Within DFT-HSE06, the F-Ga pair (F_{O}–Ga_{Zr}) in m-ZrO2 (charge +1, spin 1/2, on the O site with 3 Zr at a mean 2.09 Å, about C1 symmetry, nucleus: O with 3 Zr at 2.04 to 2.19 Å, 2.8 Å from the atom with the most spin) (remark: a lower, rearranged state exists) is found to have a ¹⁷O A-tensor eigenvalue of smallest magnitude of -0.71 MHz, an oxygen-17 hyperfine interaction tensor eigenvalue with the middle absolute value of -1.01 MHz, a ¹⁷O A-tensor eigenvalue of largest magnitude of -17.9 MHz and a core-polarisation term of the isotropic ¹⁷O HFCC of 4.66 MHz. Within DFT-HSE06, the C-Si pair (C_{O}–Si_{Hf}) in HfZrO4 in Pc, No. 7 (polar orthorhombic phase, Hf and Zr in alternate (001) planes, charge +1, spin 1/2, on the O site with 2 Hf and 1 Zr at a mean 2.11 Å, about C1 symmetry, nucleus: O with 1 Si at 1.66 Å and 2 Zr at 2.10 to 2.20 Å, 2.76 Å from the atom with the most spin) is found to have a ¹⁷O A-tensor eigenvalue of smallest magnitude of -7.90 MHz, an oxygen-17 hyperfine interaction tensor eigenvalue with the middle absolute value of -8.01 MHz, a ¹⁷O A-tensor eigenvalue of largest magnitude of -20.5 MHz and a core-polarisation term of the isotropic ¹⁷O HFCC of 3.06 MHz.